crystal	symmetry	case	functional	remark	result
MnGaSn	#129	-	LDA	-	lattice constant a 4.036 Å; lattice constant c 5.963 Å; density 8.323 g/cm³; mean distance to the nearest neighbour 2.575 Å; shortest distance between two atoms 2.522 Å
CdHg2ZnS2Se2	Pmm2	-	PET-OMAD-S (machine-learned potential)	-	energy of mixing from Cd3ZnS2Se2 and Hg3ZnS2Se2 in the Pmm2 structure 1.678 meV/atom
titanium monoselenide (TiSe)	#62	(001) surface, d_slab = 9.3 Å	PBEsol	-	work function 4.04 eV
Sn₂S₂SeTe	#156	Bi incorporated on the Te sublattice (BiTe), (0001) biaxial strain ε∥ = -0.75% (ordered-cell indexing), 1 of 4 sublattice sites	r2SCAN+rVV10	-	density of states within about 0.4 eV of the Fermi level 0.241 states/eV per atom
In₂AlN₃	#156	C incorporated on the N sublattice (CN) (site 6 of 6), 1 of 18 replaced	r²SCAN	-	calculated widest gap near the Fermi level 0.835 eV; calculated gap between filled and empty levels 0.000 eV
CrZnTe2	R-3m	-	PET-OMat-S (machine-learned potential)	not the ground state	formation energy -0.12 eV per atom
ε-FeSi	P213	(001) surface, 8.8 Å film	optB88-vdW	doubtful: it includes the strain energy of another functional's geometry	surface energy 2.48 J/m²
layered hexagonal AlN	P63/mmc	(10-10) surface, 8.6 Å film	r²SCAN	-	mean distance to the nearest neighbour 1.878 Å; distance between the film's outermost nuclei 6.704 Å; shortest distance between two atoms 1.856 Å